{"compound": "inward hopping of Si at the Nb (110) facet", "system": "θ = 1.6 Si atoms nm⁻², penetration from the preferred surface site to the preferred site 2.15–4.3 Å deep", "method": "BEEF-vdW on rescaled rev-vdW-DF2 geometries", "remark": "not checked against measurements; a lower route may have been missed; the saddle leads to a state with a displaced host atom", "overall barrier (without zero-point energy) [eV]": 3.44}